[DFT (r2SCAN)] AgSn11O24 (space group P2/m): enthalpy of formation = -1.7 eV/atom
[hybrid DFT (HSE06)] pyrochlore lutetium stannate: calculated minimum vertical gap between the valence and conduction bands = 4.46 eV, calculated band gap in the presence of spin-orbit coupling = 4.44 eV, volumetric mass density = 8.50 g/cm^3, energy relative to competing phases = -21 meV/atom
[DFT (r2SCAN)] CrGe2 (space group P6222), NSP calculation: volumetric mass density = 8.02 g/cm^3, cohesive energy = 3.50 eV/atom
[DFT (r2SCAN)] Ca3CePt4 (space group I4/mmm): volumetric mass density = 10.06 g/cm^3, energy relative to competing phases = 32 meV/atom, cohesive energy = 5.13 eV/atom, density of states at the Fermi level = 0.58 per eV per atom
[TASK] yttrium oxycarbonate (space group Cmcm): calculated Eg,dir^TASK − Eg,fund^TASK = 0.01 eV
[DFT (r2SCAN)] TcRu3 (space group P63/mmc): volumetric mass density = 12.21 g/cm^3, energy relative to competing phases = -20 meV/atom, cohesive energy = 6.36 eV/atom, density of states at the Fermi level = 0.73 per eV per atom
[r2SCAN+U, with HSE06's ε∞] NiO6Si2Zn (space group C2/c): static dielectric constant κ = 7
[DFT (r2SCAN)] TiNbB2 (space group Amm2), (001) surface: DFT-r2SCAN adsorption energy of atomic hydrogen = -0.97 eV, OH adsorption energy (r2SCAN) = -2.08 eV, r²SCAN adsorption energy difference ΔE_H − ΔE_OH = 1.11 eV
[hybrid DFT (HSE06)] O12Ti3W2 (space group Pbcn): calculated minimum vertical gap between the valence and conduction bands = 3.87 eV, calculated band gap in the presence of spin-orbit coupling = 3.75 eV, volumetric mass density = 4.18 g/cm^3, energy relative to competing phases = 77 meV/atom
[DFT (r2SCAN)] Co14Pd (space group P42/mnm): volumetric mass density = 9.13 g/cm^3, energy relative to competing phases = 111 meV/atom, cohesive energy = 4.58 eV/atom, density of states at the Fermi level = 0.90 per eV per atom
[r2SCAN+rVV10] Ag2Ba2Te3 (space group C2/m): volumetric mass density = 6.27 g/cm^3, energy relative to competing phases = 32 meV/atom, cohesive energy = 3.84 eV/atom
[DFT (r2SCAN)] YNi5 (space group P6/mmm): site magnetic moment (max.) = 0.51 Bohr magnetons, volume magnetization μ0M = 0.28 T, magnitude of the spin polarization at the Fermi level = 52 %, energy of the lowest non-ferromagnetic order relative to the ferromagnetic state = 25 meV per magnetic atom
[DFT (r2SCAN)] BaIr2Si2 (space group P21/c): magnetization M = 0.0 Bohr magnetons per atom
[r2SCAN+rVV10] Bi2S6Sr5Te2 (space group P-3m1): volumetric mass density = 5.00 g/cm^3, energy relative to competing phases = 9 meV/atom, cohesive energy = 4.32 eV/atom
[DFT (r2SCAN)] La2O11Te4 (space group C2/c): bulk modulus K = 49 GPa
[DD-r2SCANH with spin-orbit coupling] Ba3S5Si (space group Pnma): excess of the smallest direct bandgap over the fundamental bandgap at the DD-r2SCANH level = 0.00 eV
[HSEsol] Bi12In20Se47Te (space group P1): enthalpy of formation = -0.5 eV/atom
[the study of adsorption in HSE06 (starting from r2SCAN's structures)] C4Nb3Zr (space group Pm-3m), (100) surface plane: DFT-HSE06 adsorption energy of atomic hydrogen = 0.023 eV
[rev-vdW-DF2] Se2Sn3Te (space group P-3m1): magnetization M = 0.0 Bohr magnetons per atom
[DFT (LDA)] MnP-type nickel monosilicide, B_{i}: binding energy Eb of one inserted B atom = -2.08 eV, relaxation volume Ω_rel of an interstitial boron atom = 6.0 Å^3, B-induced change in net cell magnetic moment (one atom added) = 0.00 Bohr magnetons
[DFT (r2SCAN)] LiNiSb2 (space group P-3m1), (10-12) surface, no spin: surface energy = 0.6 J/m^2
[hybrid DFT (HSE06)] In2S2Se (space group P61): calculated minimum vertical gap between the valence and conduction bands = 2.49 eV, calculated band gap in the presence of spin-orbit coupling = 2.45 eV, volumetric mass density = 4.37 g/cm^3, energy relative to competing phases = 10 meV/atom
[hybrid DFT (HSE06)] zinc oxysulfate (space group Cmcm): enthalpy of formation = -1.5 eV/atom; vs experimental value: Zn3O(SO4)2 (phase not stated): formation enthalpy -2320.4 kJ/mol (298 K)
[DFT (r2SCAN)] Ag24FeP23S24 (space group Cm): bulk modulus K = 57 GPa